DFT results

[r2SCAN meta-GGA] GeLi2O4Rb2 (010) [P-1], outermost layer O, subsurface Rb: displacement of surface oxygen atoms away from the middle of the slab = -0.08 Å
[r2SCAN meta-GGA] NbCoRuPt [Pmmm], (111) surface, ending in NbCoRuPt over NbCoRuPt: displacement of surface platinum atoms away from the middle of the slab = 0.02 Å, displacement of surface niobium atoms away from the middle of the slab = -0.10 Å, displacement of surface ruthenium atoms away from the middle of the slab = -0.07 Å, displacement of surface cobalt atoms away from the middle of the slab = -0.07 Å
[r2SCAN meta-GGA] HfNTa (100) [P4/nmm], outermost layer a half-occupied layer of HfNTa, subsurface HfNTa: displacement of surface hafnium atoms away from the middle of the slab = -0.34 Å, displacement of surface tantalum atoms away from the middle of the slab = -0.05 Å, displacement of surface nitrogen atoms away from the middle of the slab = -0.25 Å
[r2SCAN+rVV10] potassium palladium(II) chloride (K2PdCl4) [P4/mmm], (110)-oriented surface, outermost layer a half-occupied layer of K, subsurface Cl: displacement of surface potassium atoms away from the middle of the slab = -0.31 Å